Calculated properties

Q: What does r²SCAN give for Er2Rh3SiH2 (space group Cm)?
A: The ΔEf is -0.82 eV per atom.

Q: What does r²SCAN give for CaCu2Ge2 (space group I4/mmm)?
A: The ΔEf is -0.41 eV per atom.

Task: estimate the PBE result for FeZrOF5 (space group Cmcm).
Answer: ΔEf -2.92 eV per atom

Q: What does r²SCAN give for Ac2SnO2S3 (space group Pnma)?
A: The ΔEf is -2.38 eV per atom.